DFT results

At the r2SCAN+rVV10 level, the reaction Na-O + NH3 → Na-NH2 + H-O of one molecule with one Na-O bond in Na2Si2O5 in non-crystalline form (saddle-point configuration, typical Na–O bond 2.24 Å, attacked Na with 5 O, leaving O bonded to 1 Si and 3 Na, angles to the bond 86°, 116° and 120°) (remark: a learned potential made the glass; other bonds change too; the attacked bond doesn't fully break; a higher saddle may lie on the way) shows an atoms-in-molecules (AIM) charge on the Na undergoing attack of 0.85 e, an atoms-in-molecules (AIM) net charge of the leaving oxygen of -1.52 e, a Bader charge on the N atom of the molecule of -1.47 e and a Bader charge q(H) of the transferred atom of 0.66 e.